We ran r²SCAN on monoclinic Pd₈CuSi₂ (C2/m, no. 12) and found that its elastic constant C11 is 189 GPa, its elastic constant C12 is 146 GPa, its elastic constant C13 is 130 GPa, its elastic constant C22 is 235 GPa, its elastic constant C23 is 167 GPa and its elastic constant C33 is 210 GPa.
When hexagonal Zr₆AgTe₂ (P6̄2m, no. 189) is calculated with r²SCAN, the elastic constant C11 is 189 GPa, the elastic constant C12 is 90.5 GPa, the elastic constant C13 is 82.6 GPa, the elastic constant C33 is 160 GPa and the elastic constant C44 is 57.0 GPa.
When triclinic zinc ultraphosphate (ZnP₄O₁₁) (P1̄, no. 2) is calculated with r²SCAN, the elastic constant C24 is 4.1 GPa, the elastic constant C25 is 3.3 GPa, the elastic constant C26 is -2.6 GPa, the elastic constant C34 is 7.5 GPa, the elastic constant C35 is 6.7 GPa and the elastic constant C36 is 0.0 GPa.
We ran r2SCAN+rVV10 on monoclinic Pu(SO₄)(TeO₃) (P2₁/c, no. 14) and found that its elastic constant C44 is 40.3 GPa, its elastic constant C55 is 31.9 GPa, its elastic constant C66 is 38.2 GPa, its elastic constant C15 is -6.2 GPa, its elastic constant C25 is -1.1 GPa and its elastic constant C35 is -7.0 GPa.
We ran r2SCAN+rVV10 on monoclinic Ba₆PdP (C2/m, no. 12) and found that its elastic constant C46 is -1.4 GPa.
When Y6NiGa2 (P-62m) is calculated with r²SCAN, the elastic constant C11 is 89.6 GPa, the elastic constant C12 is 44.8 GPa, the elastic constant C13 is 40.6 GPa, the elastic constant C33 is 92.9 GPa and the elastic constant C44 is 38.5 GPa.
When monoclinic VMoAu (C2/m, no. 12) is calculated with r²SCAN, the elastic constant C11 is 282 GPa, the elastic constant C12 is 147 GPa, the elastic constant C13 is 109 GPa, the elastic constant C22 is 277 GPa, the elastic constant C23 is 111 GPa and the elastic constant C33 is 266 GPa.
When rhombohedral Pt₂AgAu (R3̄m, no. 166) is calculated with r²SCAN, the elastic constant C11 is 320 GPa, the elastic constant C12 is 149 GPa, the elastic constant C13 is 140 GPa, the elastic constant C33 is 265 GPa, the elastic constant C44 is 29.6 GPa and the elastic constant C14 is 10.8 GPa.
We ran r²SCAN on trigonal LaGa(PO₄)₂ (P3̄, no. 147) and found that its elastic constant C11 is 132 GPa, its elastic constant C12 is 9.5 GPa, its elastic constant C13 is 59.7 GPa, its elastic constant C33 is 196 GPa, its elastic constant C44 is 65.4 GPa and its elastic constant C14 is 9.6 GPa.
When chalcopyrite copper iron sulfide is calculated with r²SCAN, the elastic constant C11 is 109 GPa, the elastic constant C12 is 70.9 GPa, the elastic constant C13 is 71.4 GPa, the elastic constant C33 is 105 GPa, the elastic constant C44 is 34.8 GPa and the elastic constant C66 is 35.0 GPa.
We ran r²SCAN on RbVO3 (Pbcm) and found that its elastic constant C44 is 19.7 GPa, its elastic constant C55 is 5.1 GPa and its elastic constant C66 is 24.3 GPa.
We ran r²SCAN on rhombohedral AgZn₂Al₂ (R3̄m, no. 166) and found that its elastic constant C11 is 142 GPa, its elastic constant C12 is 63.1 GPa, its elastic constant C13 is 81.6 GPa, its elastic constant C33 is 139 GPa, its elastic constant C44 is 50.7 GPa and its elastic constant C14 is -9.9 GPa.